DFT results

[r²SCAN] La4NS3 in No. 65: formation energy = -2.18 eV per atom
[r²SCAN] Ba2YbOsO6 in Fm-3m: formation energy = -2.68 eV per atom
[r²SCAN] K3CaMg2F9 in No. 164: formation energy = -3.61 eV per atom
[r2SCAN+rVV10] Cs2WSe4 in No. 62: formation energy = -1.04 eV per atom
[r2SCAN+rVV10] Rb2AuNbS4 in No. 70: formation energy = -1.12 eV per atom
[r²SCAN] Ra2ScCmO6 in No. 225: formation energy = -3.03 eV per atom
[r2SCAN+rVV10] K2HgZnBr6 in No. 146: formation energy = -1.20 eV per atom
[r2SCAN+U] bismuth chromite (BiCrO3) in No. 161: formation energy = -1.85 eV per atom
[r2SCAN+rVV10] cesium arsenic bromide (Cs3As2Br9) in No. 164: formation energy = -1.24 eV per atom
[r2SCAN+U] AcNpO4 in C2/c: formation energy = -3.54 eV per atom
[r²SCAN] potassium copper fluoride (KCuF3) in No. 127: formation energy = -2.39 eV per atom
[r²SCAN] La2YAg5 in No. 139: formation energy = -0.20 eV per atom
[r²SCAN] Na4AgCl5 in No. 71: formation energy = -1.80 eV per atom
[r²SCAN] VRu5Ga4 in No. 123: formation energy = -0.40 eV per atom
[r2SCAN+rVV10] C7H6N6O6 in No. 2: formation energy = -0.15 eV per atom
[r2SCAN+rVV10] Cs2PtI2Br4 in No. 139: formation energy = -1.14 eV per atom